Computed values

At the GGA-PBEsol level, Ca3Cu2O5(010) surface [Immm] (3.8 Å film) shows a work function of 4.18 eV.

At the TM level, HfMoSi4(110) surface [P4/mmm] (6.8 Å film) shows a work function of 4.10 eV.

At the r²SCAN level, a (001) film of ZrWSi (about 8 Å thick (on the ordered crystal's own axes), with Ti for the outermost Zr) shows a work function of 4.48 eV.

According to mBEEF, a (100) film of SrPtAuSn2 (about 9 Å thick (on the ordered crystal's own axes), with Pb for the outermost Sn) has a work function of 3.99 eV.

According to LDA, PdGaAl(100) surface [I4mm] (10.0 Å film) has a work function of 4.65 eV.

According to GGA-PBEsol, Au4Cu3(100) surface [I4/mmm] (4.4 Å film) has a work function of 4.84 eV.

According to AM05, YScAgZn(110) surface [F-43m] (7.3 Å film) has a work function of 2.80 eV.

At the HISS level, Zr2S(11-20) surface [P-3m1] (10.6 Å film) shows a work function of 3.15 eV.

At the HSE06 level, a (100)-cut slab of Ti2RuSi2 (about 9 Å thick (on the ordered crystal's own axes), with V for the outermost Ti) shows a work function of 4.75 eV.

According to r2SCAN+SOC, ScRh4Ga3(10-10) surface [R-3m] (6.2 Å film) has a work function of 4.19 eV.

According to r²SCAN, a (110) film of PdAu8 (about 12 Å thick ({100} on the underlying cubic axes), with Li for the outermost Au) has a work function of 2.73 eV.

At the GGA-PBEsol level, AuSnSb2(100) surface [Cmmm] (8.8 Å film) shows a work function of 4.62 eV.

At the HSE06 level, HfNb2Si2(100) surface [P4/mbm] (10.2 Å film) shows a work function of 4.06 eV.

At the LDA level, Ni7Cu3(100) surface [C2/m] (12.3 Å film) shows a work function of 4.80 eV.

According to r2SCAN+rVV10, the (10-10) surface of IrCo2NiGa4 [R-3m] (5.9 Å film) has a work function of 4.72 eV.

At the GGA-PBEsol level, the (110) surface of SrMoF6 [I4/m] (4.3 Å film) shows a work function of 4.26 eV.

According to optB86b-vdW, a (11-20)-cut slab of lead telluride (PbTe) (about 11 Å thick) has a work function of 4.42 eV.

According to r²SCAN, Sc2SbTe(11-20) surface [R3m] (8.1 Å film) has a work function of 3.82 eV.

At the GGA-PBEsol level, Ru3Ir2Ni(11-20) surface [P3m1] (8.1 Å film) shows a work function of 4.73 eV.

At the r²SCAN level, the (100) surface of SrCaAg [I4mm] (9.5 Å film) shows a work function of 3.04 eV.

At the HISS level, Zr4CrZn3(110) surface [P4/mmm] (4.6 Å film) (remark: doubtful) shows a work function of 4.08 eV.

At the mBEEF level, a (101)-cut slab of TiBi2 (about 9 Å thick, with As for the outermost Bi) shows a work function of 4.26 eV.

According to optB88-vdW, BaSc2S3(11-20) surface [P-3m1] (5.7 Å film) has a work function of 2.61 eV.

According to HSE06, YScAsTe(11-20) surface [R3m] (4.0 Å film) has a work function of 3.83 eV.